Computed values

compound; space group; functional; remark; onset of direct absorption at 1 per μm [eV]; computed onset above band gap [eV]; onset of direct absorption at 10 per μm [eV]; direct absorption at 589 nm [per μm]; efficiency of an ideal solar cell 0.5 μm thick by direct absorption [%]
CaMn5Cl12; No. 12; r²SCAN+U+rVV10 shifted to the HSE06 gap; -; 5.59; 0.82; 6.57; 0.00; 0.0
CoTiF6; No. 12; r²SCAN+U shifted to the HSE06 gap; -; 3.95; 0.11; 4.04; 0.00; 0.0
Cs2CdBr2Cl2; No. 139; r²SCAN+rVV10 shifted to the HSE06 gap; -; 4.40; 0.34; 5.16; 0.00; 0.0
RbHoS2; No. 166; r²SCAN+rVV10 shifted to the HSE06 gap; 4f levels left out; 3.97; 0.77; 4.02; 0.00; 0.0
La(CN2)F; Cmcm; r²SCAN shifted to the HSE06 gap; -; 4.72; 0.77; 5.06; 0.00; 0.0
CsCu2Cl3; No. 63; r²SCAN+rVV10 shifted to the HSE06 gap; -; 3.95; 0.25; 5.61; 0.00; 0.2
Sr3O(OH)4; P-3m1; r²SCAN+rVV10 shifted to the HSE06 gap; -; 5.05; 0.04; 6.23; 0.00; 0.0
Li2SrBr4; No. 12; r²SCAN+rVV10 shifted to the HSE06 gap; -; 5.89; 0.09; 6.64; 0.00; 0.0
Li4GeO4; No. 63; r²SCAN shifted to the HSE06 gap; -; 6.24; 0.05; 6.75; 0.00; 0.0
Ca5V3O13; No. 176; r²SCAN shifted to the HSE06 gap; -; 3.46; 0.05; 5.92; 0.00; 1.1
cuprorivaite (CaCuSi4O10); -; r²SCAN shifted to the HSE06 gap; -; 5.36; 0.67; 6.38; 0.00; 0.0
TlPbGaF6; P312; r²SCAN shifted to the HSE06 gap; -; 5.90; 0.44; 5.92; 0.00; 0.0
KHC2O4; P21/c; r²SCAN+rVV10 shifted to the HSE06 gap; -; 5.31; 0.64; 6.09; 0.00; 0.0
KLiCoCl4; No. 11; r²SCAN+U+rVV10 shifted to the HSE06 gap; -; 4.74; 0.16; 5.69; 0.00; 0.0
C9H6O4; P21/c; r²SCAN+rVV10 shifted to the HSE06 gap; -; 3.84; 0.11; 4.12; 0.00; 0.2
C10H15ClN4O2S; No. 2; r²SCAN+rVV10 shifted to the HSE06 gap; -; 2.78; 0.05; 3.13; 0.00; 7.1
YScIn2O6; No. 146; r²SCAN shifted to the HSE06 gap; -; 4.50; 0.18; 5.12; 0.00; 0.0
Cs2Cd3Cl8; No. 12; r²SCAN+rVV10 shifted to the HSE06 gap; -; 5.38; 0.35; 6.14; 0.00; 0.0
YbNbO4; C2/c; r²SCAN shifted to the HSE06 gap; -; 4.60; 0.06; 4.68; 0.00; 0.0
MgZn2S3; No. 44; r²SCAN shifted to the HSE06 gap; -; 3.73; 0.03; 4.73; 0.00; 0.5
Er2(SeO3)3; No. 2; r²SCAN shifted to the HSE06 gap; 4f levels left out; 5.65; 0.15; 5.92; 0.00; 0.0
NaPuSnBr6; P-31c; r²SCAN+rVV10 shifted to the HSE06 gap; -; 3.07; 0.29; 4.72; 0.00; 2.8
LaYNpO6; No. 163; r²SCAN shifted to the HSE06 gap; -; 4.09; 0.15; 4.99; 0.00; 0.0
Rb2YBiS4; P2/m; r²SCAN+rVV10 shifted to the HSE06 gap; -; 3.11; 0.37; 3.67; 0.00; 3.2